Calculated properties

## GaInO3 in R-3
rSCAN results
theoretical smallest direct gap: 2.611 eV
measured: GaInO3 (β-Ga2O3 type, C2/m): band gap 3.3 eV (approximate)

## Mg2CdO3 in Immm, (010) surface, 6.7 Å film
PBE0@PBE results
theoretical smallest direct gap: 3.961 eV

## AgBr2K in P-3m1
HSE06@PBE results
theoretical smallest direct gap: 3.680 eV

## monoclinic InSe, ultrathin sheet, N = 2 layers
PBE+D3 results
theoretical smallest direct gap: 1.684 eV
measured: bulk InSe (hexagonal layered): smallest direct gap 1.4 eV

## ClNa, (110) face, film thickness 4.0 Å
PBE+D3 results
theoretical smallest direct gap: 4.496 eV
measured: bulk ClNa (rock salt, Fm-3m): band gap 8.75 eV (mostly low-temperature values)

## InN2Sc in P3m1, (11-20) face, film thickness 3.6 Å
DFT-PBE results
theoretical smallest direct gap: 1.664 eV

## alpha-Ga2O3 in R-3c, (0001) face, film thickness 9.0 Å
PBE+D3 results
theoretical smallest direct gap: 2.988 eV
measured: bulk Ga2O3 (α (corundum), R-3c): smallest direct gap 5.3 eV

## sinoite (N2OSi2), (110) face, film thickness 9.4 Å
DFT-r2SCAN results
theoretical smallest direct gap: 4.416 eV

## Ba2OS in R-3m, (11-20) surface, 8.3 Å film
DFT-PBEsol results
theoretical smallest direct gap: 2.298 eV

## MgS in P63mc, (10-10) surface, 7.0 Å film
HSE06@PBE results
theoretical smallest direct gap: 3.860 eV

## Al2AsGaP2 in P3m1
DFT-PBEsol results
theoretical smallest direct gap: 1.538 eV

## SSeZn2 in Pmc21, (010) face, film thickness 20.2 Å
PBE0@PBE results
remark: doubtful: differences from other cells or methods may come from unequal k-meshes, smearings or other settings
theoretical smallest direct gap: 3.505 eV

## BiSb in R3m, (11-20) face, film thickness 6.7 Å
HSEsol results
remark: doubtful: the step to a band edge, which was taken from another method's bands, may not hold here
theoretical smallest direct gap: 0.577 eV

## CdF4Sr in R-3m
DFT-PBEsol results
theoretical smallest direct gap: 4.482 eV

## BRbSe3 in P21/c, (001) face, film thickness 5.9 Å
DFT-PBE results
theoretical smallest direct gap: 1.679 eV

## t-HfO2
HSE03 results
theoretical smallest direct gap: 6.192 eV
measured: HfO2 (phase not stated): smallest direct gap 5.9 eV

## HfO4Zr in Cmmm, (010) face, film thickness 13.8 Å
revPBE results
theoretical smallest direct gap: 3.625 eV

## BiCdClS2 in Pnma, (001) face, film thickness 18.8 Å
HSE06@PBE results
theoretical smallest direct gap: 1.862 eV

## Mg2SSe in R3m
DFT-r2SCAN results
theoretical smallest direct gap: 3.535 eV

## CdHgS2 in P3m1
GLLB-SC results
theoretical smallest direct gap: 1.038 eV

## Si2CGe in Cm, (010) surface, 8.6 Å film
DFT-PBE results
remark: doubtful: the gap is so narrow that the bands may be crossed or inverted
theoretical smallest direct gap: 0.288 eV

## CaF2HfO2 in R3m
HSE06@PBE results
theoretical smallest direct gap: 7.683 eV

## BiNbO8Si2 in I-4m2, (100) face, film thickness 10.3 Å
PBE0@PBE results
theoretical smallest direct gap: 4.092 eV

## GaInS2 in R3m, ultrathin sheet, N = 2 layers
DFT (LDA) results
theoretical smallest direct gap: 1.313 eV